First-principles data

Li-Pd compound LiPd (space group No. 187), (10-11) face by PET-MAD, on structures that it relaxed and DFT didn't (remark: on the Li side of (10−11), next to Pd) -> E$_{ads}$(dissociated H$_2$, adjacent fragments, MLIP//MLIP) -1.68 eV